We ran DFT (r2SCAN) on a (011̄1)-oriented Li₇ZnP surface (space group P3m1) and found that its surface energy is 0.54 J/m².
We ran r2SCAN+rVV10 on cadmium hydroxide fluoride (Cd(OH)F) (space group Pnma) and found that its formation energy is -1.69 eV per atom.
We ran DFT (r2SCAN) on YRh₂Si₂ (space group I4/mmm) and found that its shear modulus is 96 GPa and its Young's modulus is 242 GPa.
When InGaSbAs (space group Pca2₁) is calculated with hybrid DFT (HSE06), the calculated least direct gap is 0.52 eV and the density is 5.57 g/cm³.
We ran DFT (r2SCAN) on a (0 0 1)-oriented Ag₇Hg(AsO₄)(SO₄)Te₂ surface (space group P2₁) (differently terminated) and found that its surface energy is 0.41 J/m².
When BiMgSbO₆ (space group P321) is calculated with r2SCAN+rVV10, the bulk modulus is 159 GPa.
When Sc₄HfSiO₄(AsO₄)₄ (space group Imma) is calculated with DFT (r2SCAN), the density is 4.89 g/cm³, the energy above competing phases is 22 meV/atom and the cohesive energy is 5.83 eV/atom.
When diselenium pentoxide (Se₂O₅) (space group P2₁/c) is calculated with G0W0 from r2SCAN (with r2SCAN's spin-orbit coupling added), the calculated least direct gap by G0W0 with spin-orbit coupling is 5.74 eV and the calculated excess of the least direct gap over the band gap by G0W0 with spin-orbit coupling is 0.00 eV.
When hydrogen at an interstitial site (Hᵢ) in Bi₂In₃O₄F₇ (space group P2/c) is calculated with the study of a defect in DD-RSH-CAM (with r2SCAN+rVV10's lattice and size correction), the interstitial hydrogen's donor level below the conduction-band bottom, by DD-RSH-CAM is 0.62 eV, the defect's acceptor level by DD-RSH-CAM, above the valence-band top is 4.60 eV, the defect's deepest level by DD-RSH-CAM, from the nearer band edge is 0.62 eV and the formation energy of interstitial H⁺ at the valence-band top, from H2 gas, by DD-RSH-CAM is -2.87 eV.
We ran G0W0 from r2SCAN on divanadium pentoxide (V₂O₅) (space group P3̄m1) and found that its calculated least direct gap by G0W0 with spin-orbit coupling is 4.02 eV and its calculated excess of the least direct gap over the band gap by G0W0 with spin-orbit coupling is 0.05 eV.
When low-temperature monoclinic bismuth orthophosphate is calculated with DD-RSH-CAM with spin-orbit coupling, the calculated excess of the least direct gap over the band gap by DD-RSH-CAM is 0.08 eV.
When a (1 1 0)-oriented Ti₃Os₅Ge₂ surface (space group I4/m) is calculated with DFT (r2SCAN), the surface energy is 2.75 J/m².